crystal	symmetry	system	theory	remark	heat of formation [eV atom⁻¹]
Ag₀.₃₆₇Cu₀.₆₃₃GaO₂	R3̄m	chemically disordered alloy	r2SCAN	-	-1.47
Cu₂ZnSi₀.₈₇₅Sn₀.₁₂₅S₄	Pmn2₁	chemically disordered alloy	r2SCAN	-	-0.66
Ti₃Ga₂O	P4₁32	-	r2SCAN	-	-1.33
BiInS	C2/m	-	r2SCAN+rVV10	-	-0.43
Cr₀.₇₅Zn₀.₂₅Pt₃	Pm3̄m	chemically disordered alloy	r2SCAN	-	-0.35
MgHgCd₂Se₄	I4̄2m	-	r2SCAN+rVV10	-	-0.78
Al₃BiC₃	R3̄m	chemically disordered alloy	r2SCAN	The cell didn't keep the structure that is given, since its atoms moved up to 1.6 Å from their sites, so its values are those of a distorted form	0.36
Ag₀.₇₅Cu₂.₂₅PS₄	Pmn2₁	chemically disordered alloy	r2SCAN	-	-0.33